Computed values

SiH4 adsorbed on the Si-terminated HfSi(210) surface (b < c < a) was studied in rev-vdW-DF2, where its shortest Si–Hf bond length between adsorbate and surface equals 2.82 angstrom, its shortest H–Hf bond length between adsorbate and surface equals 1.98 angstrom and its max. Si-H bond length (adsorbate) equals 1.66 angstrom.